First-principles data

Task: estimate the rev-vdW-DF2 result for the band of the antisymmetric Hf-Cl stretch of Cl bonded to Hf (one mode per cell) at the reacting site after the step Y-O-H* + HfCl4 → Y-O-HfCl3* + HCl (earlier: YCp3 binds at O-H and loses Cp as CpH, then H2O replaces the grafted group's Cp with OH, releasing CpH (twice)) on α-cristobalite SiO2(101) with 4.9 single silanols per nm² (1.6 nm² cell) (remark: such values missed their lab check in r2SCAN+rVV10; one OH had gained or lost an atom beforehand, which the equation doesn't show; the product may have lower forms; less sure, as it couples to atoms that were held).
Answer: harmonic vibrational wavenumber ν̃ 348 cm^-1

Task: estimate the rev-vdW-DF2 result for the band of the umbrella of CH3 bonded to N (mixed with the antisymmetric deformation of CH3 bonded to Si and W; 2 modes per cell) at the reacting site after the step SiMe3(NMe2) → SiMe3* + NMe2* on pristine W(110) slab (1.1 nm² cell) (remark: such values missed their lab check in r2SCAN+rVV10; the product may have lower forms).
Answer: harmonic freq. (intensity-weighted avg.) 1400 cm^-1

Task: estimate the DFT-PBEsol result for the band of the symmetric C-H stretch of CH3 bonded to Si (2 modes per cell) at the reacting site before the step O-H* + O-SiMe2(NMe2)* → (O)2SiMe2* + HNMe2 (earlier: SiMe2(NMe2)2 binds at O-H and loses NMe2 as HNMe2) on hydroxylated α-Al2O3(0001), with 15.3 bridging OH per nm² (1.4 nm² cell) (remark: such values missed their lab check in r2SCAN+rVV10).
Answer: harmonic freq. (intensity-weighted avg.) 2941 cm^-1

Task: estimate the DFT-PBEsol result for the band of the antisymmetric deformation of CH3 bonded to Sn (6 modes per cell) at the reacting site before the step O-SnMe3* + H2O → O-SnMe2(OH)* + CH4 (earlier: SnMe4 binds at O-H and loses Me as CH4) on a-InGaZnO<sub>4</sub> surface at a coverage of 6.9 OH/nm² (1.2 nm² cell) (remark: such values missed their lab check in r2SCAN+rVV10; one small patch, and a learned potential made the glass).
Answer: harmonic freq. (intensity-weighted avg.) 1378 cm^-1

Task: estimate the DFT-PBEsol result for the band of the C-C stretch of CH bonded to two C (mixed with the bend of CH bonded to two C; the highest in wavenumber of 3 such; one mode per cell) at the reacting site after the step Si-H* + CoCp2 → Si-C5H5* + CoH(C5H5) on Si(100)-(2×1), with one H on each dimer atom (1.2 nm² cell) (remark: the product may have lower forms).
Answer: harmonic vibrational wavenumber ν̃ 1541 cm^-1

Q: What does HSE06 at r2SCAN's lattice give for the H–B complex (H<sub>i</sub>–B<sub>Si</sub>) in 3C-silicon carbide (3C polytype, charge 0, C3v symmetry, local vibrational mode: the 2nd highest of 2, in a phonon gap) (remark: its lab check passed, but had no case like this)?
A: The ω<sub>harm</sub> is 666 cm^-1.

Task: estimate the DFT-PBEsol result for the band of the antisymmetric Mo-C stretch of C bonded to Co, three Mo and O (the higher in wavenumber of 2 such; one mode per cell) at the reacting site after the step CoCp(CO)2 → Co(C5H5)(CO)* + CO* on pristine Mo(110) slab (1.1 nm² cell) (remark: such values missed their lab check in r2SCAN+rVV10; the product may have lower forms).
Answer: harmonic vibrational wavenumber ν̃ 475 cm^-1

Q: What does RPBE at r2SCAN's lattice give for the Li–B complex (LiMg–BMg) in rock-salt magnesium oxide (charge 0, Cs symmetry, local vibrational mode: the 3rd highest of 4, mostly of atoms other than the defect's B and Li) (remark: its lab check passed, but had no case like this)?
A: The ω<sub>harm</sub> is 832 cm^-1.